We ran DFT-HSE06 on a random alloy of MgSi(P0.1165As0.8835)2 [I-42d, No. 122] and found that its gaps to the conduction edge at other points (near k = (0.1, 0, 1)) is 2.16 eV.
We ran r²SCAN+rVV10 with HSE06 band edges on Cd-site Li in CdSe2Zn [P-4m2, No. 115] and found that its transition level above valence band (0/-1) is 0.08 eV and its transition level below conduction band (0/-1) is 1.76 eV.